Simulation summary

Crystal, Symmetry, Functional, Remark, Energy of mixing from Ca3SiO and Ca3SnO in the Pnma structure [meV/atom]
ordered Ca₃Sn₀.₅Si₀.₅O, "I4/mmm, no. 139", HSE06, doubtful: it includes the strain energy of another functional's geometry, 11.38